* TaNb2Pt3Al6 [Cmmm, no. 65]: SOGGA volume 15 Å^3/atom
* TaTi2W3 [P4/mmm, no. 123]: GGA-PBEsol N(E) within ~0.2 eV of EF 1.366 states/eV per atom
* Fr2CsRbPt2H4 [Amm2]: PET-MAD-S 1.6 (machine-learned potential) maximum phonon frequency at Γ (simulation cell) 2043 1/cm, energy relative to the composition-weighted average of Fr3CsPt2H4 and CsRb3Pt2H4 in their Amm2 forms 7.881 meV per atom
* CsNaS [P-6m2, no. 187]: AM05 electron band mass 0.30 m_e
* Hf2GaN [P63/mmc, no. 194]: GGA-PBEsol lowest optical phonon frequency at Γ (imaginary shown as negative) 57.94 1/cm, phonon-limited basal-plane resistivity at 300 K 20.04 micro-ohm cm, phonon-limited resistivity along the c axis at 300 K 23.30 micro-ohm cm, EPC constant λ 0.351, mean free path of electrons at 300 K 8.377 nm
* NbIr2Al [Fm-3m]: HSE06 (remark: without LO-TO splitting) maximum zone-center phonon frequency (no LO-TO splitting) 275 1/cm
* Rb2AgInCl6 double perovskite: LDA calculated Eg^dir 0.770 eV
* Sr2ScO4 [I4/mmm, no. 139]: HSE06 lowest optical phonon frequency at Γ (imaginary shown as negative) 68.89 1/cm
* Al3BN4 [P-43m, no. 215]: HSE06 calculated Eg^dir 4.622 eV
* MoWRh4Cu2 [Cmmm, no. 65]: vdW-DF3-opt1 E_form -0.1 eV per atom
* Rh2CuAl9 [P-3m1, no. 164]: HSE06 E_form -0.4 eV per atom
* MgB2C2 [I4/mcm]: r²SCAN volume 9 Å^3/atom